GGA-PBEsol predicts that La2NiAlO6 (space group No. 148) (AFM, alternating (0001) planes) has a net magnetic moment of 0.00 μB per atom.
BEEF-vdW predicts that SFMO (Sr2FeMoO6) (space group No. 139) has a net magnetic moment of 0.40 μB per atom. Experimentally, it has a saturation moment per atom of 0.3 μB (double perovskite, polycrystal, reduced by Fe/Mo antisite disorder).